Simulation summary

otherwise clean Ge(111)-2×2 with adatoms, reaction Br* + H* → HBr(g) (recombinative desorption) at an adatom and the nearest rest atom (Ge-Br and Ge-H), 1.66 nm² cell by rev-vdW-DF2//r²SCAN+rVV10 (remark: not checked against measurements) -> net reaction energy to the desorbed, separated products 1.32 eV
Mg-doped wurtzite BeO with Mg on 41.7% of cation sites, stress-free, one quasi-random Be28Mg20O48 cell, uniform polarization reversal through the layered hexagonal structure by LDA -> spontaneous polarisation along c, taken as half the switched charge 95.3 μC cm⁻²
Mg3CdTe4 in P-43m, P on Cd's site, an ordered alloy by DD-RSH-CAM -> nearest-neighbour P–Mg distance, charge state -3 2.41 Å, P off-site displacement, q = -3 2.42 Å
gaseous CoCl(CO)3, name: tricarbonylchlorocobalt by G0W0@ωB97X-D3(BJ)//ωB97X-D3(BJ) (remark: not checked against measurements; a ground state's spin is unsure) -> vertical ionization energy from occupied level 1 (counted from the HOMO, degenerate levels as one) 8.8 eV, vertical ionization energy from occupied level 2 (counted from the HOMO, degenerate levels as one) 9.6 eV, vertical ionization energy from occupied level 3 (counted from the HOMO, degenerate levels as one) 9.9 eV, vertical ionization energy from occupied level 4 (counted from the HOMO, degenerate levels as one) 10.0 eV, vertical ionization energy from occupied level 5 (counted from the HOMO, degenerate levels as one) 10.6 eV, vertical ionization energy from occupied level 6 (counted from the HOMO, degenerate levels as one) 11.4 eV
short-circuited CoAl/PbZr0.5Ti0.5O3/CoAl (001) heterostructure with Co-terminated CoAl and with PbZr0.5Ti0.5O3 in the tetragonal P4mm phase, 16 cation planes thick, ending in (Zr,Ti)O2 below and PbO above, ordered alloy, CsCl-type CoAl strained to fit the film, abrupt single-domain model, polarized away from the top interface by RPBE on r²SCAN+rVV10 geometries (remark: not checked against measurements; sensitive to spin; a band edge is near the Fermi level in r2SCAN+rVV10, so carriers may spill into the film) -> out-of-plane electric field Ez inside the film (negative if antiparallel to P) -4.1 MV/cm
pristine AlN(10-10), ordered monolayer of the thiol C10H5F17S (R-SH → RS* + H*, R = 1H,1H,2H,2H-perfluorodecyl, H* on a surface anion), 2.59 molecules per nm², 2 per cell by r²SCAN+rVV10 on rev-vdW-DF2 geometries (remark: this kind of calculation missed its lab check; such changes were mostly too negative; a packing with broken molecules is lower, so the layer may not last) -> change in work function after coating, taken as the vacuum-level step with band bending neglected 0.00 eV
amorphous In-Ga-O with In:Ga = 2:1, In atom (with a share of the trapped electrons; neighbours O at 2.16, 2.18, 2.25, 2.39 and 2.46 Å; nearest metal In at 2.81 Å; 3.01 Å from the defect) at interstitial H (charge -1; as a hydroxyl; nearest metals Ga at 2.4 Å, In at 2.5 Å, In at 2.6 Å, In at 2.6 Å and In at 2.9 Å) by r²SCAN ΔSCF (remark: not checked against measurements; a learned potential made the glass; it may ionize in a larger cell; metals trap two of the electrons, and in HSE06 such forms are almost never as stable as charge +1; without the cell's charged background, about 0.2 eV higher per unit of positive charge) -> In 3d core-level shift (CLS) from the mean In binding energy in the pristine film -0.34 eV
Si_C near the 4H-SiC(1-100)/SiO2 interface, 0.2 Å into the amorphous SiO2 from interface 2, at a site bonded to 1 O + 3 Si by TASK (remark: one site in one model; shallow levels aren't counted; its depth differs with its charge) -> equilibrium defect charge at EF − EV = 0, referenced to the 4H-SiC valence band 1 e, q at EF = E_CBM (4H-SiC) 0.00 e
sapphire (Al2O3), interstitial iridium atom (Ir_i), charge +2, spin 1/2, about Ci symmetry, nucleus: O with 4 Al at 1.85 to 1.99 Å, 4.68 Å from the atom with the most spin, mean of 2 alike by HSE06 -> p-orbital spin population in the atom's PAW sphere 0.004 electrons
Si3N4 on polar-face Al0.25Ga0.75N, Al atom (bonded to 3 N at 1.85 to 1.89 Å; 2.0 Å from the defect's centre; 5.8 Å into the Al0.25Ga0.75N from the interface at the metal face (0001) of Al0.25Ga0.75N) at an N vacancy (charge +1; 5.8 Å into the Al0.25Ga0.75N from the interface at the N face (000-1) of Al0.25Ga0.75N) in a stack by r²SCAN ΔSCF on HSE06 geometries (remark: atoms' shifts narrowly missed their lab check; one small model of the interface; the frozen core made Al's shifts 12% off in test molecules) -> Al 2p binding energy shift referenced to the average in the interior of defect-free Al0.25Ga0.75N 0.54 eV
monoclinic ordered In0.125Al0.875N in Cm, calcium on the aluminum site (CaAl), an ordered alloy, on the 2a site with 4 N neighbours at a mean 1.91 Å by DD-RSH-CAM (remark: a further charge may be stable; this method missed its lab check) -> highest thermodynamically stable charge state 1 e
Si0.5Ge0.5(100)-(2×1), with one H on each dimer atom, then modified (added HCl: 0.8 per nm²), recoil ejection of SiCl from the surface, kick along the outward normal to the group SiCl as a whole, which has 1 Si-Si and 2 Si-Ge bonds to the surface and whose Si lies 1.93 Å below the highest atom, 1.22 nm² cell at 0 K, one trajectory after a recoil of 8.763 eV by r²SCAN molecular dynamics -> SiCl center-of-mass kinetic energy along the surface normal at 10.02 fs 7.83 eV, SiCl center-of-mass kinetic energy along the surface normal at 20.92 fs 5.86 eV, SiCl center-of-mass kinetic energy along the surface normal at 35.04 fs 3.81 eV, SiCl center-of-mass kinetic energy along the surface normal at 50.44 fs 2.76 eV, SiCl center-of-mass kinetic energy along the surface normal at 70.24 fs 1.94 eV, SiCl center-of-mass kinetic energy along the surface normal at 92.24 fs 1.36 eV
amorphous InGaZnO4 capped with amorphous Al2O3, Zn atom (bonded to 4 O at 1.96 to 2.07 Å; 2.4 Å from the defect's centre; 6.9 Å into the amorphous InGaZnO4 from the interface) at an O vacancy with added F (charge +1; 6.0 Å into the amorphous InGaZnO4 from the interface) in a stack by HSE06 (remark: one small model of the interface; includes a wider rearrangement of the stack) -> ground-state intrinsic atomic orbital (IAO) charge on the zinc atom 1.53 e
Mo in Im-3m, ordered substitutional alloy with W occupying 1/16 of the Mo sites, neutral Mo15W cell of symmetry Pm-3m by RPBE -> lattice constant a_avg expressed for the parent unit cell 3.177 Å
(001) surface of SnF4, reaction Sn* + 4 F* + 4 HI(g) → Sn vacancy + SnI4(g) + 4 HF(g) at a top Sn atom (originally bonded to 6 F), 1.65 nm² cell by HSE06-D3(BJ)//r²SCAN+rVV10 (remark: r2SCAN+rVV10 missed its lab check on which materials etch) -> overall energy of reaction per atom etched 0.91 eV
alpha-quartz GeO2, interstitial hydrogen atom (H_i), net spin 1 μB at charge 0 and 0 μB at charge -1 by HSE06 (remark: one charge is never the lowest (negative U); such energies were too low in their lab check) -> vertical optical ionization energy, electron to the conduction band, initial charge state -1 3.77 eV, vertical PL energy, valence band hole captured by the defect at q = -1 1.81 eV
HfO2/SiO2/Si(001), O vacancy (charge 0; 0.1 Å into the amorphous SiO2 from the Si/SiO2 interface at the channel's upper face; nearest its centre are Si at 1.3 Å, Si at 1.3 Å and O at 2.2 Å) in a stack by PBEsol on HSE06 geometries (remark: atoms' shifts narrowly missed their lab check; one small model of the interface) -> mean initial-state Si 2p core-level shift (CLS) in binding energy due to the defect for 2 atoms at 3.7 Å from its centre -0.05 eV, mean initial-state O 1s core-level shift (CLS) in binding energy due to the defect for 2 atoms at 3.8 Å from its centre -0.01 eV, mean initial-state O 1s core-level shift (CLS) in binding energy due to the defect for 2 atoms at 3.9 Å from its centre -0.03 eV, change in initial-state Si 2p binding energy caused by the defect at one atom 4.2 Å from its centre 0.01 eV
reaction Ti(CH3)2Cp2(g) + 16 SiH2I2(g) → TiSi2(s) + 2 SiI4(g) + 12 SiI2(g) + 12 CH4(g) by rev-vdW-DF2 (remark: this method missed its lab check, putting depositions too far uphill) -> reaction energy (electronic) 1.45 eV, thermodynamic driving force as ΔG of reaction at 200 °C, each gas at 1 bar -3.24 eV, thermodynamic driving force as ΔG of reaction at 300 °C, each gas at 1 bar -4.50 eV, thermodynamic driving force as ΔG of reaction at 400 °C, each gas at 1 bar -5.74 eV
(001)-oriented polar orthorhombic Hf0.5Zr0.5O2 (space group Pca2_1) between short-circuited (111)-oriented rhodium electrodes, 8 cation planes thick, ordered alloy, fcc Rh strained to fit the film, abrupt single-domain model, polarization counted from cubic fluorite by LDA on r²SCAN+rVV10 geometries (remark: the same calculation in r2SCAN+rVV10 missed its lab check; the electrode is strained by up to 5.4%; includes any change in the interface's bonding) -> Φn(P away from electrode) − Φn(P toward electrode) -0.53 eV
first transition state in the aqueous cleavage of the Si-O bond of Si(OH)F2-OH by water, 3 further explicit waters, in pure water, associative path; at this point: Si-O forms by B3LYP-D4/C-PCM (remark: the vibrations don't confirm a saddle) -> imaginary frequency magnitude 12 cm⁻¹
bare Ag(111) substrate, ordered monolayer of the carboxylic acid C7H5F9O2 (R-COOH → RCOO* + ½ H2, R = 1H,1H,2H,2H-perfluorohexyl), 2.32 molecules per nm², 1 per cell by BEEF-vdW on rev-vdW-DF2 geometries (remark: this kind of calculation missed its lab check; such changes were mostly too negative) -> work function change upon coating -0.31 eV
amorphous mixed oxide of indium, gallium and zinc in the atomic proportions 1:4:1, In atom (bonded to 5 O at 2.04 to 2.18 Å), defect-free, quenched sample 7 by r2SCAN (remark: such values missed their lab check, which had only other elements; a learned potential made the glass) -> QCC C_Q for In-115 83 MHz, electric-field-gradient (EFG) asymmetry η 0.49
short-circuited MoSi2/o-HfO2/MoSi2 heterostructure (polar Pca2_1 phase, Si-terminated electrodes, all layers (001)-oriented), 8 cation planes thick, tetragonal MoSi2 strained to fit the film, abrupt single-domain model, polarization counted from cubic fluorite by r²SCAN+rVV10 (remark: not checked against measurements) -> out-of-plane electric field Ez inside the film (negative if antiparallel to P) 5.5 MV/cm
baddeleyite-type HfO2, titanium–carbon defect pair (TiHf–CO), charge -1, spin 1/2, on the O site with 4 Hf at a mean 2.20 Å, about C1 symmetry, nucleus: C with 1 Ti at 1.98 Å and 3 Hf at 2.25 to 2.34 Å, part of the defect and with the most spin by DD-PBE0 on HSE06 geometries (remark: this charge is never the stable one) -> isotropic HFCC for ¹³C 32.8 MHz, dipolar part of the ¹³C hyperfine interaction, (A∥ − A_iso)/2 56.7 MHz, ∫(ρ↑ − ρ↓) dV over the atom's Voronoi cell 0.703 electrons
AlH(CH3)2 adsorbed on Al-terminated γ-TiAl(110) precovered with 17.5 Al per nm², 1.37 nm² cell by rev-vdW-DF2 (remark: an adsorbed state may be short-lived) -> minimum Al(ads)-Al(surf) bond distance 2.67 Å, d(H_ads–Al_surf), shortest 1.70 Å, adsorbate Al–C bond length 1.97 Å, adsorbate Al–H bond length 1.79 Å
otherwise H-covered InN(0001), reaction H2(g) + C2H5* → H* + C2H6(g) (exchange with a surface group; the molecule's H atom bonds to the surface group's C atom, and the rest of the molecule stays on the surface) at a surface In atom, H on three top atoms in four, a neighbouring In bears H, 1.30 nm² cell by RPBE//r²SCAN+rVV10 (remark: not checked against measurements) -> Ea (relative to the adsorbed state) 0.98 eV, transition state energy with respect to the isolated reactants 1.01 eV, Eb,rev referenced to the adsorbed products 1.51 eV
cubic GaSb in F-43m, in shear on (001) along [110], other stresses relaxed by RPBE (remark: not checked against measurements) -> engineering shear strain γ at the ideal shear strength 28 %
hexagonal La2O3, zirconium on the lanthanum site (ZrLa), charge 0, spin 1/2, about Cs symmetry, nucleus: Zr with 5 O at 2.06 to 2.17 Å, part of the defect and with the most spin by PBEsol on HSE06 geometries (remark: hardly checked against measurements for such a metal; this charge is never the stable one; much of the isotropic part may be the PAW potential's error; the isotropic part is numerically unsure by about 3 MHz; the orbital term is left out, and may be large; the isotropic part lacks core polarization) -> ⁹¹Zr isotropic hyperfine coupling constant -42.6 MHz
the reaction CH3OH* → CH2OH* + H* on Rh(111) precovered with 11.9 O per nm², 1.01 nm² cell by r²SCAN+rVV10//rev-vdW-DF2 (remark: not checked against measurements; the layer rearranges into a higher form than its reference, and a lower one may exist; the slab's lower magnetic state isn't used) -> ΔE_rxn (species adsorbed separately) 0.74 eV
Ca-doped wurtzite ZnO with Ca on 25% of cation sites, (0001) film at +3% biaxial strain, one quasi-random Zn36Ca12O48 cell, single domain by r2SCAN (remark: not checked against measurements) -> elastic constant C11 166 GPa, elastic constant C12 102 GPa, elastic constant C13 90 GPa, elastic constant C33 117 GPa, elastic constant C44 45 GPa
cubic Sc2O3 in Ia-3, rhenium on the scandium site (ReSc), on the 8a site with 6 O neighbours at a mean 2.12 Å by HSE06 -> nearest-neighbour Re–O distance, charge state -2 2.21 Å, Re off-site displacement, q = -2 0.28 Å
wurtzite GaN, nitrogen–scandium defect pair (N_i–Sc_Ga), charge +2, spin 1/2, about Cs symmetry, nucleus: N with 3 Ga at 1.92 to 1.96 Å and 1 Sc at 2.03 Å, 2.8 Å from the atom with the most spin, mean of 2 alike by PBEsol on HSE06 geometries -> isotropic hyperfine parameter A_iso of ¹⁴N 2.42 MHz, dipolar hyperfine coupling T of ¹⁴N (A∥ = A_iso + 2T) 1.15 MHz, e²Qq/h (¹⁴N) -2.03 MHz, ∫(ρ↑ − ρ↓) dV over the atom's Voronoi cell 0.020 electrons